Simulation summary

Calculations on O_B in Mn5B2Ge (Fmmm) (site fraction 1/8) with r²SCAN yield a substitution energy E_sub of 0.1 eV.

Calculations on O_S (3-fold site) in ordered Sn0.2Ge0.8S0.4Te0.6 (Cm) (site fraction 1/6) with GAM (remark: doubtful: it includes the strain energy of another functional's geometry) yield a substitution energy E_sub of -2.1 eV.

Calculations on Lu_Ba (8-fold site) in Ba3SiO5 (I4/mcm) (site fraction 1/12) with HSE06 (remark: doubtful: it includes the strain energy of another functional's geometry) yield a substitution energy E_sub of 1.2 eV.

With PET-OMat-S (machine-learned potential), we obtain for W_Nb in Hf3NbMo2N6 (R3) (site fraction 1/4) a substitution energy E_sub of 1.3 eV.

With HSE06, we obtain for Ru_Sn in ilmenite-type CaSnO3 (site fraction 1/8) a substitution energy E_sub of 2.2 eV.

With MACE-MPA-0+D3(BJ) (machine-learned potential), we obtain for Se_O in CaSc2O4 (I4_1/amd) (site fraction 1/16) a substitution energy E_sub of 4.3 eV.

With GGA-PBEsol, we obtain for Ta_Ga in tetragonal AgGaS2 (site fraction 1/10) a substitution energy E_sub of 1.5 eV.

With rVV10, we obtain for Y_Ta (site 2 of 2) in TaSe3 (P2_1/m) (site fraction 1/8) a substitution energy E_sub of -1.2 eV.

With MACE-MPA-0 (machine-learned potential), we obtain for Ti_P in AgCu2PS4 (Pmn2_1) (site fraction 1/4) a substitution energy E_sub of -2.8 eV.

Calculations on Br_S in Y6PtTe3S2 (C2/m) (site fraction 1/8) with PET-OMAD-S (machine-learned potential) yield a substitution energy E_sub of 1.7 eV.

Calculations on C substituting for N (site 2 of 2) in In3NP2 (Cm) (1 in 6) with MACE-MPA-0 (machine-learned potential) yield a substitution energy E_sub of 1.6 eV.

Calculations on Cd_Ag (13-fold site) in Pd2Ag7 (P-62m) (site fraction 1/21) with r2SCAN+rVV10 (remark: doubtful: it includes the strain energy of another functional's geometry) yield a substitution energy E_sub of -0.5 eV.

With GGA-PBEsol, we obtain for Sc_Zr (8-fold site) in Zr5Pb3 (P6_3/mcm) (site fraction 1/20) a substitution energy E_sub of -0.2 eV.

Calculations on Bi_Sn (site 1 of 2) in YRu4Sn6 (I-42m) (site fraction 1/18) with MS-B86bl (remark: doubtful: it includes the strain energy of another functional's geometry) yield a substitution energy E_sub of 0.4 eV.

With GGA-PBEsol, we obtain for Pb_Sb (4-fold site) in ordered BaCu2As0.5Sb1.5 (C222) (site fraction 1/9) a substitution energy E_sub of 0.6 eV.

With GGA-PBEsol, we obtain for Ag_Au in Y7Au2Te2 (Imm2) (site fraction 1/6) a substitution energy E_sub of 1.3 eV.

Calculations on Ru_Hf in Hf2Si (I4/mcm) (site fraction 1/16) with r2SCAN+SOC (remark: doubtful: it includes the strain energy of another functional's geometry) yield a substitution energy E_sub of 0.9 eV.

Calculations on S substituting for C (site 1 of 2) in graphite (C) (P63/mmc) (1 in 48) with vdW-DF3-opt2 (remark: doubtful: the cell's symmetry or starting geometry may have kept it from a lower structure) yield a substitution energy E_sub of 5.3 eV.

Calculations on Cd_Al (site 2 of 5) in ordered Ga0.375Al0.625As (Pm) (site fraction 1/10) with HSE06 (remark: doubtful: it includes the strain energy of another functional's geometry) yield a substitution energy E_sub of 2.0 eV.

Calculations on La substituting for Sr (5-fold site) in Sr5InGa5 (P-6m2) (1 in 15) with HSE06 yield a substitution energy E_sub of -0.7 eV.

With r²SCAN, we obtain for Pd_Ni in HNiOCl (Cm) (site fraction 1/9) (remark: doubtful: it includes the strain energy of another functional's geometry) a substitution energy E_sub of 1.9 eV.

Calculations on Ga_Ge (site 4 of 4) in SnGe2Te3 (Cm) (site fraction 1/12) with r²SCAN yield a substitution energy E_sub of -0.2 eV.

With N12, we obtain for Li_Zn in YRh2Zn3 (P6/mmm) (site fraction 1/18) a substitution energy E_sub of 0.7 eV.

Calculations on Hg_Ga in ordered Ca2AgIn0.5Ga0.5 (R-3m) (site fraction 1/4) with r²SCAN yield a substitution energy E_sub of -0.3 eV.